First-principles data

SrBiO3 (space group P21/c) | r2SCAN-L | median energy of the optical transitions 3.265 eV
Al₄GeO₄ (space group #36) | TASK | median energy of the optical transitions 7.662 eV
CS₂ (carbon disulphide) (space group #64), under 0.5 GPa | r2SCAN+D3(BJ) | median energy of the optical transitions 4.324 eV
CdAs2 (space group I4122) | r2SCAN+D3(BJ) | median energy of the optical transitions 3.351 eV
Cd₂Pb₂Se₃Te (space group #156) | DFT-PBEsol | median energy of the optical transitions 3.775 eV | hole mass (harmonic mean over directions) 0.343 m_e
BiInS₃ (space group #36) | rev-vdW-DF2 | median energy of the optical transitions 3.871 eV
In₄Al₂NAs₅ (space group #156), under 1.5 GPa | TASK (remark: doubtful: so small a gap may close between the k-points) | median energy of the optical transitions 4.884 eV
TeS₂ (tellurium disulfide) (space group #92) | DFT-PBEsol | median energy of the optical transitions 2.460 eV